DD-PBE0 on HSE06 geometries run on monoclinic HfO2, Zr replacing Hf neighboring La replacing Hf (ZrHf–LaHf), charge +1, spin 1, about C1 symmetry, nucleus: O with 1 Zr at 2.05 Å, 1 Hf at 2.22 Å, 1 O at 2.29 Å and 1 La at 2.34 Å, with the most spin finished: ¹⁷O hyperfine coupling (A_xx + A_yy + A_zz)/3 = -30.1 MHz, uniaxial hyperfine constant b of the oxygen-17 nucleus (A∥ = a + 2b) = -39.1 MHz, ¹⁷O NQCC = -8.67 MHz, Voronoi spin population of the atom = 0.498 electrons